Calculated properties

RuSi (ruthenium monosilicide) in Pm-3m, no. 221, S bound to the Si vacancy, S coordination: 8 Ru + 5 Si by DFT-r2SCAN => partial charge on sulfur from Bader analysis -0.42 e, V_Bader(S) 12.5 Å^3
3C-silicon carbide in F-43m, no. 216, tungsten replacing silicon (W_Si), lowest-energy structure taken separately for each charge by DFT-HSE06 (remark: not checked against measurements) => change in charged-state formation energy at EF = VBM, q = +2, hydrostatic ΔV/V = -1.5% 123 meV, change in charged-state formation energy at EF = VBM, q = +2, hydrostatic ΔV/V = +1.5% -118 meV, ΔEf at -2% biaxial strain in the (001) plane, lowest-energy defect orientation, q = +2, EF = E_VBM 371 meV, ΔEf at +2% biaxial strain in the (001) plane, lowest-energy defect orientation, q = +2, EF = E_VBM 77 meV, formation energy at -1% strain under [110] uniaxial stress relative to the unstrained crystal, charge state +2, energetically most favourable orientation, Fermi level at the valence band maximum 191 meV, formation energy at +1% strain under [110] uniaxial stress relative to the unstrained crystal, charge state +2, energetically most favourable orientation, Fermi level at the valence band maximum 21 meV
an isolated pair of neutral Cu and Cd atoms, lowest electronic state found, spin-unrestricted by scalar-relativistic Hartree-Fock (remark: unlike r2SCAN's) => 2M_S at R = 0.45 Å 3, 2M_S at R = 1.1 Å 3, 2M_S at R = 1.2 Å 3
amorphous Al2O3 with 7.2 OH/nm², reaction [C6H5N]H* + Hf(NMe2)4 → [C6H5N]Hf(NMe2)3* + HNMe2 (Hf(NMe2)4 = tetrakis(dimethylamido)hafnium) at a full inhibitor layer of aniline (bound by aniline + OH* → C6H6N* + H2O; 4.5 per nm²), less one molecule per cell,, 1.11 nm² surface unit cell by rev-vdW-DF2//r2SCAN+rVV10 (remark: not checked against measurements; one patch of a glass that a learned potential made; the slab has a lower form) => TS energy relative to separated reactants 1.17 eV, transition-state energy relative to the adsorbed state 1.79 eV, reaction energy to the adsorbed products, relative to the separated reactants 0.88 eV, net reaction energy with reactants and products at infinite separation 0.58 eV
InGaZnO4 in the amorphous phase, O atom (bonded to 3 Ga at 1.85 to 1.90 Å), undefected host, quenched structure no. 2 by DFT-r2SCAN (remark: such values missed their lab check; a learned potential made the glass) => ¹⁷O quadrupolar coupling constant C_Q 4.02 MHz, EFG asymmetry parameter η 0.12
RhCl(PF3)2* → Rh(PF3)2* + Cl* on Rh(111) precovered with 5.1 H/nm², 1.57 nm² surface supercell by optB88-vdW//rev-vdW-DF2 (remark: the same calculation in rev-vdW-DF2 missed its lab check on clean surfaces' barriers; it may split as it lands) => reaction barrier measured from the adsorbed reactant 0.10 eV
Mo growth on Mo(110) by thermal ALD, half-cycle A: MoOF4, half-cycle B: HCOOH, doses: 10 Pa for 2 s then 100 Pa for 10 s, with 5 s purges by a mean-field microkinetic model on rev-vdW-DF2 (worse than guessing on published processes) (remark: this model missed its lab check; whether it grows is reversed if a metal atom can join or leave the film with one halogen; saturation is unsure, as dense layers rebuild the surface; no growth of Mo, with solid C favoured; that may be false, as this functional puts deposition too far uphill) => net Mo growth per cycle at 100 °C 0.00 atoms/nm², net Mo growth per cycle at 200 °C 0.00 atoms/nm²
single Ti atom on unsupported 1H-phase MoSe2 monolayer with one substitutional O at an upper-face Se site, at the site of strongest binding by r2SCAN+rVV10 => atom height above the monolayer mid-plane 2.04 Å, Bader partial charge of titanium 1.42 e, Hirshfeld spin moment of Ti 0.90 Bohr magnetons, N↑ − N↓ 2 Bohr magnetons, d_min(Ti–O) 1.78 Å, d_min(Ti–Mo) 2.53 Å